Simulation summary

## Ca₂F₃Cl (R3m)
DFT (PBEsol) results
static ε_r: 7

## Ta₃Mo₃N₄ (P4mm), P_N (site 3 of 4), P doping level: 6.25%
DFT (PBEsol) results
a-axis length: 3.039 Å
lattice constant c: 12.60 Å
average bond length at the dopant site (6 nearest neighbors): 2.326 Å
change in average atomic volume: 2.274 %

## CsKPdCl₄ (Imma)
PET-OMAD-S (machine-learned potential) results
bulk modulus B_0: 12 GPa

## Nb3VO8 (Immm)
LAK results
density of states within about 0.4 eV of the Fermi energy: 0.228 states/eV per atom
degree of spin polarisation around E_F: 74.40 %
largest single-site spin moment (m_max): 2.192 Bohr magnetons

## MgSnZn₄O₆ (Cm)
HSE06 hybrid DFT results
theoretical E_gap: 1.5 eV

## InSb (indium antimonide), (110)-oriented slab, ~9 Å thick, outermost Sb replaced by P
PBE+D3 results
ionization potential (IP): 4.9 eV

## ordered Ge₀.₇₅Si₀.₂₅ (P4̄m2), Ga_Si, 1/8 substitution
PET-MAD-S 1.6 (machine-learned potential) results
ΔE_sub: -0.3 eV

## ordered Sn₀.₇₅Si₀.₂₅ (P4̄m2), V_Si×, calculated in a cell of 32 atoms
DFT-LDA results
theoretical energy separation between the highest filled and lowest empty states: 0.000 eV

## Bi₂InSbTe₃Se₃, Sb_Bi× (next to 4 Se and 2 Te) in a sheet, calculated in a cell of 20 atoms
DFT (PBE) results
out-of-plane distance between the outermost atoms: 7.340 Å
average nearest-neighbor outward relaxation at the defect site: -0.050 Å
max. displacement of host atoms: 0.086 Å

## Ag (silver) (Fm3̄m), (001) surface, film thickness 8.3 Å
DFT (PBE) results
average nearest-neighbor distance: 2.903 Å
geometric slab thickness excluding atomic radii: 6.131 Å
minimum distance between any two atoms: 2.903 Å

## hexagonal titanium diboride, Oᵢ×, in the titanium-rich limit, using a cell of 24 atoms
vdW-DF-C09 results
remark: doubtful: it includes the strain energy of another functional's geometry
energy of formation: 1.8 eV

## BiTaNbGe₂Sb (Imm2)
DFT (PBEsol) results
density of states within about 0.4 eV of the Fermi energy: 0.305 states/eV per atom
ΔH_mix relative to BiNb₂Ge₂Sb (P4mm) and BiTa₂Ge₂Sb (P4mm): -1.323 meV atom⁻¹

## Ru₃Sb (Pm3̄m), Ru_Sb×, calculated in a cell of 32 atoms
r2SCAN+rVV10 results
density of states within about 0.4 eV of the Fermi energy: 1.320 states/eV per atom

## SnSiO4 (C2)
DFT (PBE) results
reciprocal of the direction-averaged inverse hole effective mass: 2.259 mₑ

## (100)-oriented β-NaFeO2-type magnesium silicon nitride surface, film thickness 5.3 Å
DFT (PBEsol) results
ionization potential (IP): 4.9 eV

## Ga3Al2P5 (R3m), (11-20) surface, 5.8 Å film
DFT (PBEsol) results
theoretical E_gap: 0.4 eV